First-principles data

Calculations on Ba3Fe2Ga2Al2O12 (P21) with r2SCAN+U yield a computed VBM–CBM gap of 3.59 eV.

With hybrid DFT (HSE06), we obtain for Sr4Ti3MoO12 (C2/m) a computed VBM–CBM gap of 0.91 eV.

With hybrid DFT (HSE06), we obtain for CaC2 (R-3m) a computed VBM–CBM gap of 4.07 eV.

With hybrid DFT (HSE06), we obtain for C2H3CdCl2N3S (P21/c) a computed VBM–CBM gap of 4.92 eV.